1. reactant complex of the gas-phase ligand exchange Rh(hfac)(CO)2 + BH3 → RhH(CO)2 + BH2OC(CF3)(CHC(CF3)(O)), singlet; hfac: hexafluoroacetylacetonate: ωB97X-D3(BJ) B–O distance (bond formed in the reaction) 3.27 Å, MBO of the B–O bond that forms in the reaction 0.00